CuTa (space group P-6m2, hexagonal) by MACE-MPA-0 (machine-learned potential) -> E_form 0.28 eV per atom
As4CdSi2Zn (space group I-4, tetragonal) by DFT-PBEsol -> bulk modulus B0 71 GPa
Co3Ge2Pt (space group P4mm, tetragonal) by TM -> theoretical band gap Eg 0.00 eV
cotunnite-type CdF2 by DFT-PBEsol -> ε(0) 12.5 [lab value: CdF2 (fluorite, Fm-3m): static permittivity = 8.49 (298 K)]
Au2PdZn (space group P4mm, tetragonal) by DFT-PBEsol -> DOS near EF (about ±0.2 eV) 0.292 states/eV per atom, average band velocity magnitude at EF 9.345 10⁵ m/s, isotropic shear modulus μ (Hill approximation) 34.00 GPa, Young's modulus (Voigt–Reuss–Hill average) 95.54 GPa, C11 211.8 GPa, C12 136.0 GPa
GaMo2Ti (space group P4/mmm, tetragonal) by hybrid DFT (HSE06) -> DOS near EF (about ±0.2 eV) 0.424 states/eV per atom
Cl2FOP (space group P2_1/c, monoclinic) by HSE06+D3(BJ) -> theoretical lowest direct band-gap energy E_dir 7.089 eV
CrPt3 (space group Pm-3m, cubic), with the lattice vectors of CrAu3 by hybrid DFT (HSE06) -> theoretical band gap Eg 0.00 eV
Rb3AlH6 (space group Fm-3m) by PET-OMat-S (machine-learned potential) -> E_form -0.22 eV per atom
O9Si4Sn (space group C2, monoclinic), with the lattice vectors of SnGe4O9 by DFT (r2SCAN) -> ε(0) 15.8
chalcopyrite CdSnAs2 (space group I-42d), -1.5% biaxial strain in the (100) plane by HISS -> theoretical band gap Eg 0.67 eV [lab value: unstrained CdSnAs2 (chalcopyrite, I-42d): band gap = 0.26 eV (0 K)]
COZr2 (space group P4/mmm, tetragonal) by MS2 -> mean atomic volume 12.4 A^3/atom
BaKO6Ru2 (space group Pmmm, orthorhombic) by DFT-PBEsol (remark: without LO-TO splitting) -> highest phonon wavenumber at q = 0 (without LO–TO splitting) 705 cm-1
Ag2SiTe3 (space group P2_1/c, monoclinic) by SevenNet-0 (machine-learned potential) -> bulk modulus B0 25 GPa
Br6CdKSb (space group P312, trigonal) by DFT (r2SCAN) -> Γ-point frequency of the computational cell's topmost phonon branch 172.9 cm-1
V4CrFe (space group P4/mmm), +2% biaxial strain in the (001) plane, other dimensions held by hybrid DFT (HSE06) -> lowest optical-branch frequency at the BZ center (negative for an imaginary mode) 111.0 cm-1
HfRuY4 (space group P4/mmm, tetragonal) by DFT-PBEsol -> bulk modulus B0 53 GPa
AlOs3 (space group Fm-3m, cubic) by hybrid DFT (HSE06) -> theoretical band gap Eg 0.00 eV
BaHInSi (space group P3m1, trigonal) by mTASK -> orientationally averaged effective hole mass (harmonic average) 0.138 m_e
BGa2P3 (space group Imm2, orthorhombic) by hybrid DFT (HSE06) -> theoretical band gap Eg 1.52 eV
Ag2CdTe4V (space group I-42m, tetragonal), ε_[001] = -0.5%, uniaxial by DFT (LDA) -> DOS near EF (about ±0.2 eV) 0.419 states/eV per atom, spin polarization around the Fermi energy 96.67 %, max. atomic spin moment ms 1.153 μB
Co3Ta (space group Pmmn, orthorhombic) by DFT (LDA) (remark: doubtful: it includes the strain energy of another functional's geometry) -> E_form -0.18 eV per atom
MgScZr (space group P3m1, trigonal) by hybrid DFT (HSE06) -> mean atomic volume 23.9 A^3/atom
AuBa4Ga (space group P4/mmm, tetragonal) by hybrid DFT (HSE06) (remark: without LO-TO splitting) -> highest phonon wavenumber at q = 0 (without LO–TO splitting) 105 cm-1